Computed values

Within r2SCAN+SOC, Cd substituting for Sn in HfNi6Sn [P4/mmm] (1 in 4) (remark: doubtful: the average over energy may be far from the value at the Fermi level itself, and can even change the other way) is found to have a density of electronic states g(E) within roughly 0.4 eV on either side of the Fermi level of 0.701 states/eV per atom.
tetragonal Mn-Ag-Zn compound MnAgZn [P4/nmm, no. 129] was studied in DFT (r2SCAN), where its density of electronic states g(E) within roughly 0.2 eV on either side of the Fermi level equals 0.532 states/eV per atom.
A (010) slab of orthorhombic beryllium zinc telluride (BeZnTe2) [Pna21, no. 33] (16.5 Å thick film) was studied in MACE-MPA-0+D3(BJ) (machine-learned potential), where its surface energy γ equals 0.47 J m⁻².
Within r2SCAN+SOC, Al replacing In (Al_{In}) (site 1 of 2) in tetragonal Y-Zn-In compound YZnIn6 [P4/mmm, no. 123] (substituted fraction x = 1/24) is found to have a density of electronic states g(E) within roughly 0.4 eV on either side of the Fermi level of 0.454 states/eV per atom.
Within DFT-PBEsol, a (11-20) slab of rhombohedral titanium indium sulfide (Ti3InS6) [R-3, no. 148] (5.8 Å thick film) is found to have a computed bandgap energy of 0.00 eV.
Within EV93, Al replacing In (Al_{In}) in CuAl2-type AgIn2 (substituted fraction x = 1/16) (remark: doubtful) is found to have a density of electronic states g(E) within roughly 0.4 eV on either side of the Fermi level of 0.360 states/eV per atom.
Within rSCAN, a neutral La vacancy in LaAg4Sn [F-43m] (24-atom cell) is found to have a density of electronic states g(E) within roughly 0.4 eV on either side of the Fermi level of 0.297 states/eV per atom.
Within hybrid DFT (HSE06), a (110) slab of orthorhombic rhodium zinc boride (Rh2ZnB) [Cmcm, no. 63] (11.2 Å thick film) (remark: doubtful: it includes the strain energy of another functional's geometry) is found to have a surface energy γ of 2.05 J m⁻².